Calculated properties

Crystal & Symmetry & System & Theory & Remark & Result \\
\hline
hydrogenated amorphous silicon, with 10% H (modelled as H12Si108) & - & reaction Si-H + HCl → Si-Cl + H2 of one molecule with one Si-H bond, at one 1.49 Å bond picked for a low transition state, with the attacked Si bonded to H at 1.49, Si at 2.40, Si at 2.44 and Si at 2.47 Å, and the leaving H to 1 Si & rev-vdW-DF2 on r2SCAN+rVV10 geometries & barely checked against measurements; a learned potential made the glass; other bonds change too; some cells of the glass have a lower form; probably about 0.2 eV too low, to judge by coupled cluster on molecules; the highest of 2 saddles; a higher saddle may lie on the way & transition-state energy (relative to the free gas and the empty glass) 0.44 eV \\
reduced-density amorphous InGaZnO4 (ρ = 5.53 g cm⁻³) & - & O vacancy holding one H (charge 0; as H on metal; the missing O was bonded to 1 In, 1 Ga and 1 Zn; nearest metals Ga at 1.7 Å, Zn at 2.2 Å, In at 2.3 Å, Ga at 2.8 Å and Ga at 3.3 Å) & r²SCAN & not checked against measurements; a learned potential made the glass; it may ionize in a larger cell; this form is never the stable one in HSE06 & standard deviation of the whole ESR pattern from In, Ga and H hyperfine splittings 706.9 mT; standard deviation of the whole ESR pattern from In, Ga and H hyperfine splittings (without the nucleus that adds most) 41.0 mT; participation ratio of the spin (as a share of a cell of about 170 atoms) 0.039 \\
MoH2(EtCp)2 adsorbed on Mo(110) precovered with 9.1 NH per nm² & - & simulation cell of 1.75 nm² in the surface plane & rev-vdW-DF2 & the layer rearranges into a higher form than its reference, and a lower one may exist; an adsorbate's ring lies on the surface, and has nearly left its metal; the layer has a lower arrangement that the search missed & net Bader charge on the adsorbate -1.35 e; work function change on adsorption -0.18 eV; highest harmonic wavenumber of the adsorbate 3130 cm-1 \\
monoclinic ZrO2 & P21/c, #14 & Y substitutional on Zr, charge +1, spin 1, about C1 symmetry, nucleus: O with 2 Zr at 2.12 to 2.14 Å, 1 O at 2.26 Å and 1 Y at 2.26 Å, 2.65 Å from the atom with the most spin & HSE06 & a lower, rearranged state exists & net p spin on the atom (in its PAW sphere) 0.394 electrons \\
gas-phase conversion of SiCl(CH3)3 to SiCl(CH3)2(OCH2CH3) via protonolysis by CH3CH2OH with release of CH4 & - & - & CCSD(T)//ωB97X-D3(BJ) & - & reaction enthalpy at 298 K -113.8 kJ/mol \\
amorphous indium gallium zinc oxide with an atomic ratio of In:Ga:Zn = 1:4:1 & - & O atom (bonded to 2 Ga and 1 Zn; 3.60 Å from the defect) at interstitial H (charge +1; as a hydroxyl; nearest metals Ga at 2.3 Å, In at 2.5 Å, In at 2.5 Å, Ga at 2.6 Å and Ga at 2.8 Å) & r²SCAN & such values missed their lab check; a learned potential made the glass & quadrupole coupling C_Q of ¹⁷O 5.47 MHz; field-gradient asymmetry η 0.41 \\
reaction Si2H6* → 2 SiH3* on Si-terminated IrSi(011) (axes b < a < c) precovered with 5.1 F per nm² & - & simulation cell of 1.57 nm² in the surface plane & rev-vdW-DF2 & this method missed its lab check on clean surfaces' barriers; any barrier to entering the layer is left out; only an estimate, as no saddle converged; further bonds break past the saddle & energy of the transition state relative to the gas-phase reactant -0.15 eV \\
an O vacancy with added 2 H near the interface of SiO2 on Si(001) (model 3) & - & 5.6 Å into the amorphous SiO2 from interface 1 & HSE06 & one site in one model; includes a wider rearrangement of the stack; the passivant doesn't stay bonded at the defect; its depth differs with its charge; not checked against measurements & binding energy (positive if bound) relative to 2 free H atoms (charge +2 before and after) 3.52 eV \\
initially unpassivated copper (100) surface with fluorine adsorbed to an areal density of 7.9 atoms/nm² & - & removal of one surface atom as CuF2(g), lateral cell area of 1.01 nm² & RPBE//r2SCAN+rVV10 & not checked against measurements; an upper bound & removal energy (at the easiest site found, with any ligands taken from the surface) 2.05 eV \\
amorphous ternary oxide containing indium and gallium in a mole ratio of 2 to 1 & - & H atom (neighbours In at 1.72 Å (which has 4 O); nearest O at 2.44 and 2.89 Å) at an O vacancy holding two H (charge 0; as two H on metals; the missing O was bonded to 2 In and 1 Ga; nearest metals Ga at 1.9 Å, In at 2.0 Å, In at 2.1 Å, In at 3.4 Å and In at 3.8 Å) & HSE06 on r2SCAN geometries & such values missed their lab check, which had only other elements; a learned potential made the glass; the structure isn't a minimum in HSE06; includes a lasting rearrangement of the glass & quadrupole coupling C_Q of ²H 0.057 MHz; field-gradient asymmetry η 0.12 \\
BN & F-43m, #216 & defect pair of a Si substitutional on B and a C substitutional on B, ground-state structure at each charge state q & HSE06 & the pair may not be bound; not checked against measurements & transition level above valence band (+2/0) 3.81 eV; pressure coefficient of the transition level's height above the valence band (+2/0) 7 meV/GPa; pressure coefficient of the transition level's depth below the conduction band (+2/0) -3 meV/GPa \\
amorphous indium gallium zinc oxide with an atomic ratio of In:Ga:Zn = 1:1:2 & - & hydroxyl's O at an O vacancy holding two H (charge +2) & r2SCAN ΔSCF & a learned potential made the glass; some sites include a lasting rearrangement of the glass & scatter (1σ) of the core-level O 1s binding-energy shift (over 8 sites) 0.32 eV \\
reaction Me-amd* → CH3CNCH3* + CH3N* on Al/Cu-terminated η2-CuAl(001) (axes b < c < a) & - & Me-amd: N,N'-dimethylacetamidinate & RPBE//rev-vdW-DF2 & not checked against measurements & reaction energy (each species adsorbed separately) 0.44 eV \\
diamond (C) & - & substitutional Cd, charge +1, spin 3/2, about Td symmetry, nucleus: C with 4 C at 1.54 to 1.56 Å, 2.55 Å from the atom with the most spin, mean of 12 alike & r2SCAN on HSE06 geometries & - & net spin on the atom (in its Voronoi cell) 0.015 electrons \\
initially bare rutile SnO2(110), after replacing 4.7 O per nm² by S & - & reaction O(surface) + H2S(g) → S(surface) + H2O(g), 1.29 nm² cell & HSE06//r2SCAN+rVV10 & not checked against measurements; sensitive to the slab's thickness & mean reaction energy (from zero up to this coverage) -0.55 eV; mean reaction energy (from 3.1 per nm² up to this coverage) -0.53 eV \\
RhSi & Pnma & interstitial Co & r²SCAN & - & Bader charge of Co -0.84 e; magnetic moment of Co 1.00 μB; relaxation volume 12.2 Å³; shortest Co-Si distance 2.11 Å; shortest Co-Rh distance 2.50 Å \\
β-Si3N4(0001) surface terminated with 6.0 NH2 and 6.0 NH per nm² & - & band of the scissor of NH2 bonded to Hf and Si (3 modes per cell) at the reacting site after the step N-H* + HfBr4 → N-HfBr3* + HBr, lateral cell size 1.5 nm² & r2SCAN+rVV10 & not checked against measurements; the product may have lower forms & infrared intensity (per cell, field normal to the surface) 25 km/mol \\
Ru2Al3 & I4/mmm & He migration by the interstitial mechanism & PBEsol on rescaled r2SCAN geometries & not checked against measurements; reaching this path from the most stable site may cost more & migration barrier for diffusion within the (001) plane (without zero-point energy) 0.41 eV; migration barrier for diffusion within the (001) plane (with zero-point energy from r2SCAN) 0.37 eV \\
hydroxylated α-cristobalite SiO2(101) (single silanols, 4.9 OH/nm²) & - & band of the bend of OH bonded to Hf (mixed with the Hf-O stretch of OH bonded to Hf; torsion of OH bonded to Si; one mode per cell) at the reacting site after the step Hf-O-H* + InMe3 → Hf-O-InMe2* + CH4 (earlier: HfCl4 binds at O-H and loses Cl as HCl, then H2O replaces the grafted group's Cl with OH, releasing HCl (three times)), lateral cell size 1.6 nm² & PBEsol & such values missed their lab check in r2SCAN+rVV10; noisy force constants; the product may have lower forms & harmonic wavenumber 520 cm-1 \\
silicon vacancy close to the interface between a SiO2 overlayer and 4H-SiC(1-100) & - & interface 2, 2.1 Å deep in SiC (4H polytype), site with C coordination number 4 & r²SCAN & one site in one model; one charge is only metastable; the same calculation in HSE06 missed its lab check & transition level above valence band of 4H-SiC (-2/-3) 2.79 eV \\
TiB2 & P6/mmm, #191 & Mn substitutional on B, chemical potentials bounded by the elemental phases or spontaneous vacancy formation, competing compounds not considered & optB86b-vdW on r2SCAN geometries & not checked against measurements; may not be converged with the cell's size & solution energy (Ti-rich, Mn from bulk Mn) 4.23 eV; solution energy (B-rich, Mn from bulk Mn) 5.87 eV \\
4H-SiC & P63mc, #186 & Au at an interstitial site, 4H host, 1×10²⁰ defects per cm³ in charge state +1, scattering by free electrons and holes omitted & r2SCAN + T-matrix and Boltzmann transport & this method missed its lab check on dopants that give free carriers; the defect's scattering is probably a little low; rough, as a distortion around the defect is nearly unstable; its structure depends on the supercell's size & mean phonon-defect scattering rate (2 THz) 66 ns⁻¹; mean phonon-defect scattering rate (3 THz) 29 ns⁻¹; mean phonon-defect scattering rate (4 THz) 37 ns⁻¹; mean phonon-defect scattering rate (6 THz) 140 ns⁻¹; mean phonon-defect scattering rate (8 THz) 120 ns⁻¹; mean phonon-defect scattering rate (12 THz) 140 ns⁻¹ \\
a single Mo adatom at a close-packed step of Pt(100) & - & - & r2SCAN+rVV10 & this method missed its lab check on barriers; the adatom is metastable, as it's lower once it enters or rearranges the surface; it may sink or react before it hops; a lower route may have been missed; functionals disagree on its spin & barrier for descending the step by exchange, from its upper edge 0.258 eV \\
AuSn & P63/mmc, #194 & NiAs-type phase, under pure shear stress on (0001) along [1-100] & r²SCAN & - & lowest phonon frequency (over a small supercell's wavevectors without the translations, negative if imaginary, at 12.2% shear strain) 0.84 THz \\